We ran DFT (r2SCAN) on LuVO4 (P4/nbm) and found that its hole effective mass in the ab plane is 3.2 m₀ and its c-axis hole mass mh,c is 6.4 m₀. When K2NbBr6 (I4/mmm) is calculated with r2SCAN+rVV10, the hole effective mass in the ab plane is 1.3 m₀. When Cs3Re2OCl10 (I4/mmm) is calculated with r2SCAN+rVV10, the hole effective mass in the ab plane is 12 m₀ and the c-axis hole mass mh,c is 2.0 m₀. When Tl2CeScSe4 (P2/m) is calculated with r2SCAN+rVV10, the hole effective mass along the b axis is 20 m₀. We ran r2SCAN+rVV10 on Rb3Mg2PaSe6 (C2/m) and found that its hole effective mass along a is 0.91 m₀, its hole effective mass along the b axis is 0.94 m₀ and its mh* (⊥ ab plane) is 7.8 m₀. When Hg3SnTe2F6 (C2/m) is calculated with r2SCAN+rVV10, the hole effective mass along the b axis is 1.1 m₀, the hole effective mass at 31° from the normal to the ab plane is 1.8 m₀ and the hole effective mass mh* at 13° to the [10−1] axis is 2.4 m₀. When YAcO2S (P4mm) is calculated with DFT (r2SCAN), the hole effective mass in the ab plane is 1.0 m₀ and the c-axis hole mass mh,c is 3.2 m₀. We ran DFT (r2SCAN) on LiBa2ReN4 (P2_1/m) and found that its effective hole mass mh parallel to [101] is 2.7 m₀, its hole effective mass along the b axis is 3.8 m₀ and its hole effective mass mh* at 8° to the [10−1] axis is 27 m₀. We ran r2SCAN+rVV10 on ordered Cs0.25K0.75H (I4/mmm) and found that its hole effective mass in the ab plane is 0.99 m₀ and its c-axis hole mass mh,c is 1.9 m₀. We ran r2SCAN+rVV10 on Sr2ThS4 (Pbam) and found that its hole effective mass along the b axis is 1.4 m₀, its hole effective mass along a is 2.4 m₀ and its c-axis hole mass mh,c is 3.1 m₀. We ran DFT (r2SCAN) on FrK(ClO4)2 (R-3m) and found that its hole effective mass in the ab plane is 25 m₀ and its c-axis hole mass mh,c is 21 m₀. When CaPuIrO6 (P-31c) is calculated with DFT (r2SCAN), the hole effective mass in the ab plane is 0.90 m₀. We ran DFT (r2SCAN) on BaCaSn (P63mc) and found that its hole effective mass in the ab plane is 1.2 m₀ and its c-axis hole mass mh,c is 0.29 m₀. When Rb3Dy3HfSe8 (R-3m) is calculated with r2SCAN+rVV10, the hole effective mass in the ab plane is 0.47 m₀ and the c-axis hole mass mh,c is 7.9 m₀. When Nd4Cu2O7 (C2/m) is calculated with DFT (r2SCAN), the c-axis hole mass mh,c is 1.6 m₀ and the hole effective mass along the b axis is 3.4 m₀. We ran r2SCAN+rVV10 on Sb2XeF12 (P2_1) and found that its hole effective mass along the b axis is 28 m₀.